Computed values

Formula; Case; Method; Remark; Result
an adlayer of CO on Mo/N-terminated β-Mo2N(001); 1.08 nm² cell; rev-vdW-DF2; not checked against measurements; "mean adsorption energy per adsorbate (negative if bound) (0.9 per nm²) -2.04 eV; mean adsorption energy per adsorbate (negative if bound) (3.7 per nm²) -1.93 eV; mean adsorption energy per adsorbate (negative if bound) (5.6 per nm²) -1.74 eV; mean adsorption energy per adsorbate (negative if bound) (9.3 per nm²) -1.61 eV; mean adsorption energy per adsorbate (negative if bound) (11.1 per nm²) -1.54 eV; mean adsorption energy per adsorbate (negative if bound) (12.0 per nm²) -1.42 eV"
an adlayer of NO on N/Ti-terminated TiN(100); 1.07 nm² cell; optB88-vdW//rev-vdW-DF2; not checked against measurements; mean adsorption energy per adsorbate (negative if bound) (16.8 per nm²) -1.33 eV
an adlayer of CO on Si-terminated CoSi2(111); 1.12 nm² cell; r²SCAN+rVV10//rev-vdW-DF2; not checked against measurements; mean adsorption energy per adsorbate (negative if bound) (12.6 per nm²) -0.85 eV
PF3/IrAl(110), Al/Ir-terminated surface; 1.02 nm² cell; optB88-vdW//rev-vdW-DF2; "not checked against measurements; a forced packing, past saturation"; "mean adsorption energy per adsorbate (negative if bound) (6.8 per nm²) -0.88 eV; mean adsorption energy per adsorbate (negative if bound) (7.8 per nm²) -0.13 eV"